Within HSE06, a (0001) slab of Ni2Sn3 [P6_3/mmc] (12.4 Å film) (remark: doubtful) is found to have an electron work function of 3.9 eV.